With LAK on r2SCAN geometries, we obtain for an O atom (bonded to 2 In and 1 Ga at 1.87 to 2.15 Å) in amorphous InGaZnO4 (cooled at 270 K/ps) (defect-free, quenched sample 7) (remark: such values missed their lab check; a learned potential made the glass) a ¹⁷O quadrupole coupling C_Q (eQV_zz/h) of 4.87 MHz.